Compound; Symmetry; Functional; ΔEf [eV atom⁻¹]
Al2NP; P3m1; hybrid DFT (HSE06); -0.78
hexagonal CaAuAs (calcium gold arsenide); P-6m2; optPBE-vdW; -0.85